Simulation summary

V_O near the a-HfO2/1L-WSe2 interface, at a depth of 6.3 Å in amorphous HfO2 from interface 1, 3-fold coordinated by Hf
functional: HISS
remark: one site in one model; shallow levels aren't counted; a nearby site is lower; a lower state of another sort isn't counted; includes a wider rearrangement of the stack; a lower structure may be missing
stable net charge for a Fermi energy anywhere between the band edges of the WSe2 monolayer: 2 e